First-principles data

Na2TiN2 (space group Ibam) by HSEsol -> theoretical least direct gap 3.08 eV, density 2.82 g/cm³, energy above competing phases 37 meV/atom
Cs3ScBr6 (space group R-3) by HSE06 hybrid DFT -> theoretical least direct gap 4.90 eV